{"formula": "ordered BaHf0.25Zr0.25Ti0.5O3", "sg": "I4/mmm, #139", "case": "+1% biaxial strain in (001), no Poisson relaxation", "xc": "DFT (PBEsol)", "strain energy per atom [meV atom⁻¹]": 3.171, "⟨σ_∥⟩ (tension positive) [GPa]": 3.982}
{"formula": "YAl2GaN4", "sg": "Cmmm, #65", "case": "ε_biax = +3% in the (010) plane", "xc": "PET-OMAD-S (machine-learned potential)", "strain energy per atom [meV atom⁻¹]": 12.92, "⟨σ_∥⟩ (tension positive) [GPa]": 6.291}
{"formula": "WMoO6", "sg": "P21", "case": "+3% uniaxial strain along [100], other dimensions held", "xc": "SevenNet-l3i5 (machine-learned potential)", "remark": "doubtful", "strain energy per atom [meV atom⁻¹]": 4.742, "σ (uniaxial, tension positive) [GPa]": 3.219}
{"formula": "Ga3As2Sb", "sg": "Imm2", "case": "-2% biaxial strain in the (100) plane", "xc": "DFT (PBE)", "strain energy per atom [meV atom⁻¹]": 7.912, "⟨σ_∥⟩ (tension positive) [GPa]": -2.492}
{"formula": "In2GaBAs4", "sg": "I-4, #82", "case": "+2% biaxial strain in (100), no Poisson relaxation", "xc": "DFT (PBEsol)", "strain energy per atom [meV atom⁻¹]": 8.380, "⟨σ_∥⟩ (tension positive) [GPa]": 3.052}
{"formula": "ZrRuCo5Ge6", "sg": "Cmm2", "case": "+1.5% biaxial strain in the (010) plane", "xc": "MACE-MPA-0 (machine-learned potential)", "strain energy per atom [meV atom⁻¹]": 6.315, "⟨σ_∥⟩ (tension positive) [GPa]": 4.733}
{"formula": "NiAl7", "sg": "C2/m", "case": "-0.75% biaxial strain in the (001) plane", "xc": "DFT (PBEsol)", "strain energy per atom [meV atom⁻¹]": 0.875, "⟨σ_∥⟩ (tension positive) [GPa]": -1.375}
{"formula": "ordered W0.25Mo0.75S2", "sg": "Cm, #8", "case": "+1% [001] uniaxial strain", "xc": "GFN1-xTB (tight binding)", "remark": "doubtful: it relaxed to a cell whose proportions differ from the given one's by over 8%", "strain energy per atom [meV atom⁻¹]": 0.807, "σ (uniaxial, tension positive) [GPa]": 1.470}
{"formula": "ordered Al0.625In0.375P0.25As0.25Sb0.5", "sg": "Cm, #8", "case": "ε_biax = -0.8% in the (010) plane", "xc": "DFT (PBEsol)", "strain energy per atom [meV atom⁻¹]": 1.275, "⟨σ_∥⟩ (tension positive) [GPa]": -0.936}
{"formula": "ZrTe2", "case": "two-dimensional crystal, under an in-plane biaxial strain of +1.5%", "xc": "PET-OMAD-S (machine-learned potential)", "strain energy per atom [meV atom⁻¹]": 2.683, "mean in-plane stress (σ_xx + σ_yy)/2 (negative in compression) [N/m]": 0.665}
{"formula": "ordered Sn0.25Ge0.25Si0.5O2", "sg": "Immm, #71", "case": "uniaxial [100] strain of +2%, laterally clamped", "xc": "rigid-ion Morse (force field)", "strain energy per atom [meV atom⁻¹]": 5.542, "σ (uniaxial, tension positive) [GPa]": 9.061}
{"formula": "CuSb4AlTe8", "sg": "C2/m", "case": "+2% uniaxial strain along [010], other dimensions held", "xc": "DFT-LDA", "strain energy per atom [meV atom⁻¹]": 2.793, "σ (uniaxial, tension positive) [GPa]": 1.547}
{"formula": "antifluorite Rb2Se", "sg": "Fm-3m", "case": "+2.4% biaxial strain in the (110) plane", "xc": "DFT (PBE)", "strain energy per atom [meV atom⁻¹]": 3.533, "⟨σ_∥⟩ (tension positive) [GPa]": 0.533}
{"formula": "TiNiGe", "sg": "Pnma, #62", "case": "ε_biax = -1.2% in the (010) plane", "xc": "DFT (PBEsol)", "strain energy per atom [meV atom⁻¹]": 3.974, "⟨σ_∥⟩ (tension positive) [GPa]": -3.450}
{"formula": "TiIrO4", "sg": "I-4m2", "case": "+2% uniaxial strain along [110], other dimensions held", "xc": "CHGNet 0.3.0 (machine-learned potential)", "strain energy per atom [meV atom⁻¹]": 3.234, "σ (uniaxial, tension positive) [GPa]": 4.198}
{"formula": "rock-salt NaF", "sg": "Fm-3m, #225", "case": "ε_biax = +1% in the (001) plane", "xc": "DFT (PBE)", "strain energy per atom [meV atom⁻¹]": 0.763, "⟨σ_∥⟩ (tension positive) [GPa]": 0.953}
{"formula": "antifluorite Mg2C", "case": "-1.2% [001] uniaxial strain", "xc": "r2SCAN+D4", "strain energy per atom [meV atom⁻¹]": 1.867, "σ (uniaxial, tension positive) [GPa]": -3.779}
{"formula": "GeSc2Te4", "case": "two-dimensional crystal, under an in-plane biaxial strain of -2.4%", "xc": "rev-vdW-DF2", "strain energy per atom [meV atom⁻¹]": 10.08, "mean in-plane stress (σ_xx + σ_yy)/2 (negative in compression) [N/m]": -3.102}
{"formula": "w-BN", "case": "ε_biax = +1% in the (0001) plane", "xc": "PET-MAD-S 1.6 (machine-learned potential)", "strain energy per atom [meV atom⁻¹]": 3.614, "⟨σ_∥⟩ (tension positive) [GPa]": 9.756}
{"formula": "PbO", "case": "two-dimensional crystal, +3% in-plane uniaxial strain perpendicular to the shortest lattice vector, other dimensions fixed", "xc": "PET-OMat-S (machine-learned potential)", "strain energy per atom [meV atom⁻¹]": 3.529, "in-plane uniaxial stress (+ tensile, − compressive) [N/m]": 0.860}
{"formula": "wurtzite CdO", "sg": "P63mc, #186", "case": "ε_biax = +2% in the (11-20) plane", "xc": "PET-OMat-S (machine-learned potential)", "strain energy per atom [meV atom⁻¹]": 4.254, "⟨σ_∥⟩ (tension positive) [GPa]": 1.974}
{"formula": "Sr2Hf2SiCl5", "sg": "Immm, #71", "case": "ε_biax = -0.5% in the (010) plane", "xc": "DFT (PBEsol)", "strain energy per atom [meV atom⁻¹]": 0.543, "⟨σ_∥⟩ (tension positive) [GPa]": -0.438}
{"formula": "Zr2Fe3Ge", "sg": "P63/mmc, #194", "case": "+3% [0001] uniaxial strain", "xc": "SevenNet-0 (machine-learned potential)", "strain energy per atom [meV atom⁻¹]": 6.427, "σ (uniaxial, tension positive) [GPa]": 4.595}
{"formula": "In2GaSb3", "sg": "P3m1, #156", "case": "-2% [0001] uniaxial strain", "xc": "SevenNet-l3i5 (machine-learned potential)", "strain energy per atom [meV atom⁻¹]": 1.813, "σ (uniaxial, tension positive) [GPa]": -0.827}